{"formula": "Sr4Mg3Al", "sg": "P4/mmm", "case": "neutral Sr vacancy (8-fold site), 32-atom cell", "xc": "GGA-PBEsol", "electronic density of states near the Fermi level (within about 0.4 eV) [states/eV per atom]": 0.817}
{"formula": "A15 V3Si", "sg": "Pm-3n", "case": "Mo substituting for Si, 1 in 8", "xc": "GGA-PBEsol", "electronic density of states near the Fermi level (within about 0.4 eV) [states/eV per atom]": 1.128}
{"formula": "NiAs-type SnCu", "case": "Pt-for-Sn substitution, on 1 of 16 sublattice sites", "xc": "GGA-PBEsol", "electronic density of states near the Fermi level (within about 0.4 eV) [states/eV per atom]": 0.352}
{"formula": "intermetallic Ir3Ni4", "sg": "I4/mmm", "case": "Ru-for-Ir substitution (next to 8 Ir and 4 Ni), on 1 of 15 sublattice sites", "xc": "GGA-PBEsol", "electronic density of states near the Fermi level (within about 0.4 eV) [states/eV per atom]": 1.531}